| Compound | Space group | System | Theory | Remark | Result |
|---|---|---|---|---|---|
| Pt2CoFe | P4/mmm, tetragonal | constrained to the MoCoPt2 lattice | DFT (PBEsol) | - | mean distance to the nearest neighbour 2.674 Å; mean distance from the Fe site to its 12 nearest neighbours 2.694 Å |
| Cu4Ti2ZrHfSi8 | I4mm, tetragonal | [110], [001] shear strain component = +3% | r2SCAN meta-GGA | - | mean distance to the nearest neighbour 2.488 Å; shortest distance from Ti to its first shell of neighbours 2.626 Å; longest distance from Ti to its first shell of neighbours 2.925 Å |
| ZnGaInO4 | R3m, rhombohedral | [11-20], [1-100] shear strain component = +4.5% | HSE06 hybrid DFT | - | mean distance to the nearest neighbour 1.981 Å; shortest distance from Zn to its first shell of neighbours 1.984 Å; longest distance from Zn to its first shell of neighbours 2.002 Å |
| V2O5 | Pbam, orthorhombic | [010], [001] shear strain component = +3% | r2SCAN meta-GGA | - | mean distance to the nearest neighbour 1.692 Å; shortest distance from O to its first shell of neighbours 1.630 Å; longest distance from O to its first shell of neighbours 1.811 Å |
| Mn4CoFe | P21/m, monoclinic | constrained to the FeCoNi4 lattice | r2SCAN meta-GGA | doubtful | mean distance to the nearest neighbour 2.442 Å; mean distance from the Mn site to its 12 nearest neighbours 2.481 Å |
| CdZrO3 | Pnma | on the lattice of CaZrO3 | DFT (PBEsol) | - | mean distance to the nearest neighbour 2.139 Å; mean distance from the Cd site to its 8 nearest neighbours 2.542 Å |
| Ta3Ni | Pm-3n | on the lattice of Ta3Pd | r2SCAN meta-GGA | - | mean distance to the nearest neighbour 2.659 Å; mean distance from the Ni site to its 12 nearest neighbours 2.887 Å |
| RbCuCoTe2 | I-4m2 | on the lattice of RbCuMnTe2 | r2SCAN meta-GGA | - | mean distance to the nearest neighbour 2.903 Å; mean distance from the Co site to its 8 nearest neighbours 2.875 Å |
| AuSb3O6 | P2/m | on the lattice of AuBi3O6 | DFT (PBEsol) | - | mean distance to the nearest neighbour 2.107 Å; mean distance from the Sb site to its first shell of neighbours 2.411 Å |
| BeRbAs | P63/mmc, hexagonal | constrained to the RbBeP lattice | HSE06 hybrid DFT | - | mean distance to the nearest neighbour 2.611 Å; mean distance from the As site to its 3 nearest neighbours 2.167 Å |
| Sc5GeTe4 | I4/m | +3% shear strain between [100] and [001] | r2SCAN meta-GGA | - | mean distance to the nearest neighbour 2.779 Å; shortest distance from Sc to its first shell of neighbours 2.644 Å; longest distance from Sc to its first shell of neighbours 3.131 Å |
| Ga3Co12Ir | P4/mmm, tetragonal | - | DFT (PBEsol) | - | mean distance to the nearest neighbour 2.498 Å; lattice constant a 3.542 Å; mean distance from the Co site to its 12 nearest neighbours 2.506 Å |
| C4O2Se4 | P21/c, monoclinic | (010)-plane biaxial strain: +1.5%, cell clamped out of plane | HSE06+D3 | - | mean distance to the nearest neighbour 1.500 Å; shortest distance from O to its first shell of neighbours 1.201 Å; longest distance from O to its first shell of neighbours 1.201 Å |
| GaAl5As4Sb2 | P3m1 | +3.6% shear strain between [0001] and [1-100] | HSE06 hybrid DFT | - | mean distance to the nearest neighbour 2.501 Å; shortest distance from Sb to its first shell of neighbours 2.581 Å; longest distance from Sb to its first shell of neighbours 2.666 Å |
| LiNbFeSn | F-43m | +1% biaxial strain in the (001) plane, other dimensions held | HSE06 hybrid DFT | - | mean distance to the nearest neighbour 2.648 Å; shortest distance from Nb to its first shell of neighbours 2.648 Å; longest distance from Nb to its first shell of neighbours 2.648 Å |
| CoGe2 | P42/mnm, tetragonal | (001)-plane biaxial strain: +3%, cell clamped out of plane | r2SCAN meta-GGA | - | mean distance to the nearest neighbour 2.346 Å; shortest distance from Ge to its first shell of neighbours 2.346 Å; longest distance from Ge to its first shell of neighbours 2.351 Å |
| Pt2ScSi2 | I4/mmm, tetragonal | constrained to the TbPt2Si2 lattice | DFT (PBEsol) | - | mean distance to the nearest neighbour 2.528 Å; mean distance from the Sc site to its 16 nearest neighbours 3.176 Å |
| Cu6SiGe | Pmm2, orthorhombic | under uniaxial strain of -3% in the [100] direction, other dimensions fixed | r2SCAN meta-GGA | - | mean distance to the nearest neighbour 2.486 Å; shortest distance from Si to its first shell of neighbours 2.467 Å; longest distance from Si to its first shell of neighbours 2.631 Å |
| GaRuLa3 | Fmmm, orthorhombic | [001], [100] shear strain component = +4.5% | r2SCAN meta-GGA | - | mean distance to the nearest neighbour 2.874 Å; shortest distance from Ru to its first shell of neighbours 2.940 Å; longest distance from Ru to its first shell of neighbours 3.379 Å |
| TiZrSi4 | P-1, triclinic | [100], [010] shear strain component = +4.5% | r2SCAN meta-GGA | - | mean distance to the nearest neighbour 2.504 Å; shortest distance from Si to its first shell of neighbours 2.371 Å; longest distance from Si to its first shell of neighbours 2.949 Å |
| Pd3CoHf2Ge3 | Amm2, orthorhombic | constrained to the Ti2CoPd3Ge3 lattice | DFT (PBEsol) | - | mean distance to the nearest neighbour 2.512 Å; mean distance from the Hf site to its 11 nearest neighbours 2.838 Å |
| Ti4Mo | I4/m | +1.5% uniaxial strain along [100], other dimensions held | r2SCAN meta-GGA | - | mean distance to the nearest neighbour 2.668 Å; shortest distance from Mo to its first shell of neighbours 2.655 Å; longest distance from Mo to its first shell of neighbours 2.687 Å |
| W2Ni2Si3Ge | P4mm, tetragonal | [100], [001] shear strain component = +4.5% | r2SCAN meta-GGA | - | mean distance to the nearest neighbour 2.498 Å; shortest distance from Si to its first shell of neighbours 2.438 Å; longest distance from Si to its first shell of neighbours 3.042 Å |
| Ga2STe2 | Imm2 | +1.5% biaxial strain in the (100) plane, other dimensions held | HSE06 hybrid DFT | - | mean distance to the nearest neighbour 2.405 Å |
| Al3InAs2P2 | P3m1, trigonal | under uniaxial strain of -1.5% in the [11-20] direction, other dimensions fixed | HSE06 hybrid DFT | - | mean distance to the nearest neighbour 2.409 Å; shortest distance from P to its first shell of neighbours 2.360 Å; longest distance from P to its first shell of neighbours 2.492 Å |
| PtW3 | Pm-3n, cubic | constrained to the V3Pt lattice | r2SCAN meta-GGA | - | mean distance to the nearest neighbour 2.462 Å; mean distance from the W site to its 14 nearest neighbours 2.780 Å |
| PdTl2Se2 | Immm, orthorhombic | constrained to the K2PdSe2 lattice | r2SCAN meta-GGA | - | mean distance to the nearest neighbour 2.835 Å; mean distance from the Tl site to its 17 nearest neighbours 3.773 Å |
| Ni4ZrMg2Ge | P4/mmm, tetragonal | constrained to the Mg2ZrRh4Ge lattice | r2SCAN meta-GGA | - | mean distance to the nearest neighbour 2.655 Å; mean distance from the Ni site to its 14 nearest neighbours 2.870 Å |
| Mo3TiSe2Te6 | P3m1, trigonal | constrained to the ZrMo3Se2Te6 lattice | r2SCAN+rVV10 | - | mean distance to the nearest neighbour 2.683 Å; mean distance from the Ti site to its 6 nearest neighbours 2.673 Å |
| W5Ta4Hf | P4/mmm, tetragonal | [100], [001] shear strain component = +3.6% | r2SCAN meta-GGA | - | mean distance to the nearest neighbour 2.764 Å; shortest distance from W to its first shell of neighbours 2.738 Å; longest distance from W to its first shell of neighbours 3.505 Å |
| GaPt2Sc3 | Immm, orthorhombic | (010)-plane biaxial strain: +1%, cell clamped out of plane | r2SCAN meta-GGA | - | mean distance to the nearest neighbour 2.743 Å; shortest distance from Ga to its first shell of neighbours 2.810 Å; longest distance from Ga to its first shell of neighbours 3.588 Å |
| TiRb2BrCl5 | I4mm, tetragonal | under uniaxial strain of +2.25% in the [110] direction, other dimensions fixed | HSE06 hybrid DFT | - | mean distance to the nearest neighbour 2.646 Å; shortest distance from Ti to its first shell of neighbours 2.330 Å; longest distance from Ti to its first shell of neighbours 2.532 Å |